First-principles data

DFT-r2SCAN gives Co4Sn3Ge3Te6(01-12) surface (R-3) (no spin) (remark: may be polar) a surface energy σ of 0.9 J/m2. DFT-r2SCAN predicts that the (110) surface of Li3Ca4NbSi4 (P-43m) has a surface energy σ of 0.9 J/m2. DFT-r2SCAN gives orthorhombic GdTiO3(100) surface a surface energy σ of 1.3 J/m2. DFT-r2SCAN predicts that PmCu2BS4(10-11) surface (P3_121) has a surface energy σ of 0.6 J/m2. DFT-r2SCAN predicts that Ir2Pt6BeSi3(021) surface (Cmmm) has a surface energy σ of 1.9 J/m2. r2SCAN+D4 gives CdS(10-12) surface (P6_3/mmc) a surface energy σ of 0.5 J/m2. r2SCAN+rVV10 gives the (001) surface of InBP2 (I-42d) a surface energy σ of 1.2 J/m2. r2SCAN+rVV10 predicts that the (110) surface of chalcopyrite BeSiN2 (I-42d) has a surface energy σ of 3.0 J/m2. DFT-r2SCAN predicts that CdAsP(121) surface (I2_12_12_1) has a surface energy σ of 0.6 J/m2. r2SCAN+rVV10 gives the (110) surface of La5Zn2O2 (Ima2) a surface energy σ of 1.0 J/m2. DFT-r2SCAN predicts that half-Heusler TaCoSb(331) surface (no spin) has a surface energy σ of 1.2 J/m2. DFT-r2SCAN gives CaLa2Si2S2(10-14) surface (R-3m) a surface energy σ of 0.8 J/m2. r2SCAN+rVV10 predicts that CsBe2SbF8(11-22) surface (P-3) has a surface energy σ of 0.2 J/m2. DFT-r2SCAN predicts that Ga3Al2As5(10-2) surface (C2) has a surface energy σ of 0.8 J/m2. DFT-r2SCAN predicts that PrRe2SiC(110) surface (Cmcm) has a surface energy σ of 2.1 J/m2. DFT-r2SCAN predicts that the (201) facet of Cs2WO3(TeO3) (P2_13) has a surface energy σ of 0.3 J/m2. DFT-r2SCAN predicts that AuCu3-type YbSn3(211) surface has a surface energy σ of 0.6 J/m2. DFT-r2SCAN predicts that Sc3BiN(210) surface (Pm-3m) has a surface energy σ of 1.1 J/m2. DFT-r2SCAN predicts that the (101) surface of Sr2Pd (Pnma) has a surface energy σ of 0.4 J/m2. DFT-r2SCAN predicts that the (310) surface of GaSn9 (I-4) has a surface energy σ of 0.7 J/m2. DFT-r2SCAN gives W3N(0001) surface (R-3c) a surface energy σ of 2.5 J/m2. DFT-r2SCAN gives Ta4PtP(001) surface (P4/mcc) a surface energy σ of 2.4 J/m2. DFT-r2SCAN predicts that ZrNb9(210) surface (P4/m) has a surface energy σ of 2.1 J/m2. DFT-r2SCAN gives the (01-15) surface of La2MgSiO6 (R-3) a surface energy σ of 1.5 J/m2. DFT-r2SCAN gives Li2InAl(0001) surface (R-3m) a surface energy σ of 0.6 J/m2. DFT-r2SCAN gives GeO(2-1-13) surface (R3) a surface energy σ of 0.3 J/m2. Experiment gives TaC (phase not stated) a mean surface energy of 1.29 J/m² (1373 K). DFT-r2SCAN predicts that the (10-11) surface of TaC (P63/mmc) has a surface energy σ of 2.6 J/m2. DFT-r2SCAN predicts that the (100) surface of FeGa2Al (P-421m) (no spin) has a surface energy σ of 1.9 J/m2. DFT-r2SCAN predicts that Th10Sn3O26(210) surface (P2/c) has a surface energy σ of 1.9 J/m2. DFT-r2SCAN gives Co2Al2Si(01-11) surface (P-3m1) (no spin) a surface energy σ of 2.0 J/m2. DFT-r2SCAN gives Ir4GeSi3(001) surface (Pm) a surface energy σ of 1.9 J/m2. DFT-r2SCAN predicts that Ge5P6(401) surface (C2/m) (remark: may be polar) has a surface energy σ of 0.1 J/m2.